{"formula": "surface reaction CH3OH(ads) → CH3O(ads) + H(ads) on Cp-covered Mo(321) (2.4 Cp nm⁻²)", "case": "lateral cell area: 1.67 nm²", "xc": "RPBE//rev-vdW-DF2", "remark": "the layer has a lower arrangement that the search missed", "reverse activation barrier from the separately adsorbed products [eV]": 1.90}